mercury tin fluoride (HgSnF8) (Cmmm, No. 65) / r²SCAN+rVV10 / density: 5.51 g/cm³ / energy above competing phases: 36 meV/atom / cohesive energy: 2.98 eV/atom
barium praseodymium nickel oxide (BaPrNiO4) (Cmmm, No. 65) / r2SCAN (remark: 4f moments left out) / magnetic moment: 0.00 μB/atom
manganese oxide (MnO2) (R-3m, No. 166) / r²SCAN+rVV10 / formation energy: -1.99 eV/atom [expt.: MnO2 (Braunstein): formation enthalpy = -520 kJ/mol, or -1.8 eV/atom (298 K)]
Lu3CuZn2In3 intermetallic (P-62m, No. 189), element: H / the filling of voids (a learned potential's choice of filling) / H atoms taken up per formula unit: 2
CaCoO2 (P-421m) / r²SCAN+U / density: 4.27 g/cm³ / energy above competing phases: 91 meV/atom
Ba2ScSbO6 (Fm-3m) / r2SCAN / energy given off on taking up CO2: 1.32 eV per molecule / mass that the first step takes up as CO2: 12.3 %
lanthanum iodide (LaI3) (P6_3/m, No. 176) / r2SCAN / volume: 41.1 Å³/atom
titanium vanadium fluoride (TiVF6) (R-3, No. 148) / r²SCAN+U / density: 3.19 g/cm³ / energy above competing phases: -9 meV/atom
sodium lanthanum iron oxide (Na2LaFeO6) (P2_1/m, No. 11) / r²SCAN+U / mass that the first step gives off as O2: 4.8 %
sodium barium antimonide (NaBaSb) (Pnma, No. 62) / r2SCAN / density: 4.43 g/cm³ / energy above competing phases: -89 meV/atom / cohesive energy: 2.95 eV/atom
Al4O3(BO3)2 (P-3c1, No. 165) / r2SCAN / formation energy: -2.98 eV/atom [expt.: Al4O3(BO3)2 (phase not stated): formation enthalpy = -1121.1 kcal/mol (298 K)]
P2O2F4 (P1, No. 1) / r²SCAN+D4 / volume: 14.9 Å³/atom